Calculated properties

ThGe2 in Cmmm
functional: r2SCAN meta-GGA
total magnetic moment per atom: 0.00 μB per atom

NaCl-type AgF
functional: PBE0
total magnetic moment per atom: 0.00 μB per atom

PbMn2O4 in P21/m
functional: r2SCAN+U+rVV10
total magnetic moment per atom: 0.00 μB per atom

KClO4 in I41/a
functional: DFT (PBE)
total magnetic moment per atom: 0.00 μB per atom

CuBe2GaSe4 in I-42m
functional: r2SCANh
total magnetic moment per atom: 0.00 μB per atom

TiW2C3 in P63/mmc
functional: r2SCAN meta-GGA
total magnetic moment per atom: 0.00 μB per atom

GdReOs in Cmcm
functional: r2SCAN meta-GGA
total magnetic moment per atom: 2.31 μB per atom

Zr2(CN2)N2 in P-3m1
functional: r2SCAN+rVV10
total magnetic moment per atom: 0.00 μB per atom

Cr2OsO6 in P42/mnm
functional: r2SCAN+rVV10
total magnetic moment per atom: 0.00 μB per atom

Lu4CoMnO8 in P2/m
functional: r2SCAN+U
remark: the magnetic order is undecided
total magnetic moment per atom: 0.00 μB per atom

CaPdZnP2 in I-4m2
functional: r2SCAN meta-GGA
total magnetic moment per atom: 0.00 μB per atom

Cs4BiCl in I41/a
functional: DFT (PBE)
total magnetic moment per atom: 0.00 μB per atom

HgBO2 in C2/c
functional: r2SCAN meta-GGA
total magnetic moment per atom: 0.00 μB per atom

KSiB3 in Pnnm
functional: r2SCAN+rVV10
total magnetic moment per atom: 0.00 μB per atom

PbMg(TeO3)2 in P-3m1
functional: r2SCAN meta-GGA
total magnetic moment per atom: 0.00 μB per atom

BaY2PtO5 in P4/mbm
functional: r2SCAN meta-GGA
total magnetic moment per atom: 0.00 μB per atom